- O vacancy with 2 N in place of 2 O beside it near the interface of amorphous Al2O3 on β-Ga2O3(-201), 1.1 Å into the amorphous Al2O3 from interface 1: HSE06 hybrid DFT (remark: one site in one model; this method missed its lab check) isotropic Al-27 hyperfine coupling of the atom with the most spin (charge state -1) 624.6 MHz